r²SCAN gives the orthorhombic WCoBe(103) surface (Imma) an electron work function of 4.7 eV.